Simulation summary

AgAlP2O7 [P21/c]
functional: r2SCAN shifted to the HSE06 gap
onset of direct absorption at 1 per μm: 6.03 eV
computed onset above band gap: 0.71 eV
onset of direct absorption at 10 per μm: 8.04 eV
direct absorption at 589 nm: 0.00 per μm
efficiency of an ideal solar cell 0.5 μm thick by direct absorption: 0.0 %